Computed values

Co2PdNi (R-3m), -2% biaxial strain in the (0001) plane / DFT-PBEsol / unit-cell edge length a 2.503 Å / c 50.02 Å / theoretical density 10.39 g/cm³ / avg. NN distance rNN 2.452 Å / distance from palladium to the closest atom in its first coordination shell 2.503 Å / longest Pd bond length in the first coordination shell 2.840 Å
Li2CuCl3 (P-3m1) / DFT-PBEsol / average volume per atom 16.1 Å3/atom
Cd4Te3Se (P-43m), -1.5% biaxial strain in the (111) plane / DFT (LDA) / average volume per atom 31.1 Å3/atom
ZnSnO₃ (R32), -2.4% (0001) biaxial strain / rigid-ion Morse (force field) / average volume per atom 10.8 Å3/atom
L12 Pt₃Zn (Pm-3m) / r²SCAN+rVV10 (remark: doubtful: it includes the strain energy of another functional's geometry) / ΔHf -0.36 eV per atom
KBiZr₂O₆ (C2/m) / MACE-MPA-0 (machine-learned potential) / lowest optical phonon frequency at Γ (imaginary shown as negative) -58.03 cm-1
MgTe3 (P-421m) / DFT-r2SCAN / me* 0.30 mₑ
Y2PtZn (P4/mmm) / DFT-PBE / ΔHf -0.80 eV per atom
FeAg (Cmmm) / DFT-PBEsol / total magnetic moment per atom 1.38 μB/atom
L12 MnZn3 (Pm-3m) / DFT-PBEsol (remark: not the ground state) / DOS within ~0.2 eV of EF 0.547 states/eV per atom / mean magnitude of the group velocity on the Fermi surface 4.835 10⁵ m/s / spin polarization P close to the Fermi level -15.53 % / largest local magnetic moment (spin contribution) 2.636 Bohr magnetons [measured: MnZn3 (α): ordered moment = 2.5 μB (for Mn, neutron diffraction)]
TiF (P4₂/mmc), under 10 GPa pressure / DFT (LDA) / DOS within ~0.2 eV of EF 0.991 states/eV per atom
RuCo2NiSi8 (P2/m), -3.6% biaxial strain in the (100) plane, other dimensions held / WC / DOS within ~0.4 eV of EF 0.319 states/eV per atom